monoclinic RbAg2As3Se6 [P2_1/c]
functional: r2SCAN+rVV10
mean Bader effective charge QB of Rb: 0.83 e
mean Bader effective charge QB of Ag: 0.31 e
mean Bader effective charge QB of As: 0.49 e
mean Bader effective charge QB of Se: -0.49 e

C19H11Cl2N3O2S [P-1]
functional: r2SCAN+rVV10
mean Bader effective charge QB of C: 0.22 e
mean Bader effective charge QB of H: 0.13 e
mean Bader effective charge QB of O: -1.22 e
mean Bader effective charge QB of N: -1.00 e
mean Bader effective charge QB of S: 0.17 e
mean Bader effective charge QB of Cl: -0.22 e